Computed values

With r²SCAN+rVV10, we obtain for PuScKBr$_{6}$ (P-31c, No. 163) a mean electron mass of 12.00 m_e.
Calculations on Cu$_{3}$Pt$_{5}$ (Cmmm, No. 65) with r²SCAN yield a states at Fermi level with spin-orbit coupling of 0.79 per eV per atom and a cohesive energy with spin-orbit coupling of 4.80 eV/atom.
Calculations on Al$_{5}$Ni (I4/mcm, No. 140) with r²SCAN yield an interband ε2 (0.5 eV) of 115, an interband ε2 (0.75 eV) of 63, an interband ε2 (1 eV) of 50, an interband ε2 (1.25 eV) of 42, an interband ε2 (1.5 eV) of 41 and an interband ε2 (2 eV) of 38.
Calculations on Cu$_{5}$Si (Cmmm, No. 65) with r²SCAN yield a resistivity times mean free path along worst axis of 8.89 ×10⁻¹⁶ Ω m².